Al$_6$NiCo (R3m) | EAM (force field) (remark: without LO-TO splitting) | highest-frequency Γ mode without LO–TO splitting: 302 cm⁻¹
PdNiAu6 (I4/mmm), (100) surface, 4.0 Å film | HISS | net spin moment: 0.1 μ_B/atom
Sn$_2$Be$_2$P$_3$As (C2), lead substitutional on tin, 1 of 12 replaced | r²SCAN | substitutional energy: 0.7 eV
ZB gallium monoarsenide, antimony substitutional on gallium, 1 of 16 replaced | r²SCAN | substitutional energy: 2.8 eV
MgCaF$_4$ (C2/c), (110) surface, film 9.6 angstroms in thickness | DFT-LDA | calculated min. direct gap: 6.225 eV
Cu$_2$Ca$_6$N$_4$SO (I4/mmm) | HISS | calculated band gap: 0.0 eV
Nb8Ni3Pt (C2/m) | r²SCAN | average distance from Pt to its 12 nearest neighbors: 2.781 angstrom | average distance from Ni to its 12 nearest neighbors: 2.766 angstrom
Cu$_5$Rh$_4$ (I4/mmm), aluminum substitutional on copper (next to 4 Cu and 8 Rh), 1 of 15 replaced | r²SCAN+rVV10 | density of states within about 0.4 eV of the Fermi energy: 1.006 states/eV per atom
Ga$_2$V$_2$Nb (C2/m), neutral niobium vacancy, 30-atom supercell, elemental reference states | rev-vdW-DF2 (remark: doubtful: it includes the strain energy of another functional's geometry) | E$_{form}$: 2.1 eV
TiRh2 (Cmmm) | r²SCAN | density of states within about 0.2 eV of the Fermi energy: 0.650 states/eV per atom
Sc$_4$Sb$_3$Te (Cmmm) | HSE | calculated band gap: 0.0 eV
Ta$_2$CN (P-6m2), silicon substitutional on carbon, 1 of 8 replaced | HSE | density of states within about 0.4 eV of the Fermi energy: 0.431 states/eV per atom